According to r2SCAN shifted to the HSE06 gap, trigonal BaAgIrF6 in P312 has a long-wavelength refractive index of 1.58, an ε_∞ of 2.50, a refractive index at 589 nm of 1.60, a long-wavelength birefringence of 0.021, a refractive-index anisotropy at 589 nm of 0.024 and an Abbe coefficient of 52.
At the r2SCAN+rVV10 level, monoclinic In6Te7 in P21/m shows an average Bader volume per In atom of 22.8 Å³ and an average Bader volume per Te atom of 38.5 Å³.